First-principles data

We ran r2SCAN+rVV10 on Sn on Pb's site in galena (PbS) (Fm-3m) and found that its nearest-neighbor Sn-S distance (charge state +2) is 2.59 Å and its off-center displacement of Sn (charge state +2) is 0.01 Å.